Computed values

Calculations on Ni₂Sc₅Te (space group I4/mcm) with r2SCAN meta-GGA yield a Sc 3d PDOS at EF (states/eV/Sc atom) of 0.67, a Ni 3d PDOS at EF (states/eV/Ni atom) of 0.21, a Te 5s PDOS at EF (states/eV/Te atom) of 0.007 and a Te 5p PDOS at EF (states/eV/Te atom) of 0.029.